{"formula": "Cu2C3S3", "sg": "P-1", "xc": "HSEsol", "mean density of states in a window of roughly ±0.4 eV centred on E_F [states/eV per atom]": 0.113}
{"formula": "Pt2In3", "sg": "P-3m1", "case": "Ag substituting for Pt, 8.33% Ag", "xc": "DFT-HSE06", "mean density of states in a window of roughly ±0.4 eV centred on E_F [states/eV per atom]": 0.214}
{"formula": "Y3NiGa3Sn2", "sg": "P31m", "case": "neutral yttrium-on-gallium antisite (YGa), 27-atom supercell", "xc": "DFT-r2SCAN", "mean density of states in a window of roughly ±0.4 eV centred on E_F [states/eV per atom]": 0.461}
{"formula": "Ta4CuGa", "sg": "P4/mcc", "case": "niobium incorporated on the tantalum sublattice (NbTa), 1 out of 16", "xc": "GAM", "mean density of states in a window of roughly ±0.4 eV centred on E_F [states/eV per atom]": 0.738}
{"formula": "Hf5TiC6", "sg": "P4/mmm", "case": "zirconium incorporated on the hafnium sublattice (ZrHf) (site 3 of 3), 1 out of 20", "xc": "DFT (LDA)", "mean density of states in a window of roughly ±0.4 eV centred on E_F [states/eV per atom]": 0.153}
{"formula": "Nb5Ge", "sg": "Cmmm", "xc": "rev-vdW-DF2", "mean density of states in a window of roughly ±0.4 eV centred on E_F [states/eV per atom]": 0.878}
{"formula": "Ti5CuSb2", "sg": "C2/c", "xc": "DFT (LDA)", "mean density of states in a window of roughly ±0.4 eV centred on E_F [states/eV per atom]": 1.227}
{"formula": "TiGa2", "sg": "I41/amd", "xc": "DFT-PBEsol", "mean density of states in a window of roughly ±0.4 eV centred on E_F [states/eV per atom]": 0.413}
{"formula": "delta1-molybdenum mononitride", "case": "zinc incorporated on the molybdenum sublattice (ZnMo), 5.56% Zn-doped", "xc": "DFT-r2SCAN", "mean density of states in a window of roughly ±0.4 eV centred on E_F [states/eV per atom]": 0.500}
{"formula": "Mo6BiSe8", "sg": "R-3", "xc": "DFT (LDA)", "mean density of states in a window of roughly ±0.4 eV centred on E_F [states/eV per atom]": 0.427}
{"formula": "Co3Cu", "sg": "P-6m2", "case": "palladium incorporated on the copper sublattice (PdCu), 25% Pd-doped", "xc": "DFT-PBEsol", "mean density of states in a window of roughly ±0.4 eV centred on E_F [states/eV per atom]": 0.974, "electron spin polarization in an energy window around E_F [%]": -53.15, "total spin magnetic moment of the cell [Bohr magnetons]": 19.45, "maximum site-projected spin moment [Bohr magnetons]": 1.760}
{"formula": "YScInAl", "sg": "P4mm", "case": "neutral yttrium-on-indium antisite (YIn), 32-atom supercell", "xc": "DFT-HSE06", "mean density of states in a window of roughly ±0.4 eV centred on E_F [states/eV per atom]": 0.550}